Task: estimate the DFT-r2SCAN result for As in place of Si at the interface of TiSi(101) on Si(001) (1.69×10¹⁴ per cm²) (remark: a nearly equal site gives another shift; an idealized interface; this method failed its lab check).
Answer: Schottky barrier height for electrons 0.12 eV and hole barrier height 0.66 eV

Task: estimate the r²SCAN+rVV10 result for the TiO2-terminated SrTiO₃(001)/Ag(111) interface (remark: this method failed a lab check: a work of adhesion's change between two substrates).
Answer: separation work 0.86 J m-2, W_ad (capped at 2γ_metal) 0.86 J m-2 and equilibrium wetting angle θ_eq 108 °

Q: What does r²SCAN+rVV10 give for Pt₂Si₃(0001) (P6₃/mmc) on Mg(0001) (P6₃/mmc)?
A: The ideal work of separation (W_sep) is 2.21 J m-2, the minimum atom–atom distance between film and substrate is 2.59 Å and the contact potential difference (CPD) is 0.83 eV.

Task: estimate the HSE06 + SOC result for Al₀.₀₆₂₅In₀.₉₃₇₅P/Al₀.₃₇₅In₀.₆₂₅As grown on InP(001).
Answer: CBO (Al0.375In0.625As relative to Al0.0625In0.9375P) -0.036 eV, VBO (Al0.0625In0.9375P relative to Al0.375In0.625As) -0.298 eV, calculated E_g(Al0.0625In0.9375P) 1.483 eV and calculated E_g(Al0.375In0.625As) 1.149 eV

Q: What does r²SCAN+rVV10 give for Fm-3m Th(100) on Pnnm In4Se3(100) (remark: this method failed a lab check: work of separation)?
A: The ideal work of separation (W_sep) is 2.27 J m-2.

Q: What does r²SCAN+rVV10 with HSE06 band edges give for SrCaSi(001) (Pnma) on a CaAgAs(10-10) (P-62m) substrate?
A: The VBO (SrCaSi relative to CaAgAs) is -0.31 eV.

Q: What does r²SCAN+rVV10 give for V₂O₅(001) (P2₁/m) on BaBiO₃(20-1) (C2/m)?
A: The ideal work of separation (W_sep) is 0.75 J m-2, the minimum atom–atom distance between film and substrate is 2.60 Å and the potential step due to the interface dipole is 3.97 eV.

Q: What does r²SCAN+rVV10 give for CrN(100) (Fm-3m) on KMgH₃(110) (Pm-3m)?
A: The ideal work of separation (W_sep) is 0.95 J m-2, the minimum atom–atom distance between film and substrate is 1.70 Å and the potential step due to the interface dipole is 0.55 eV.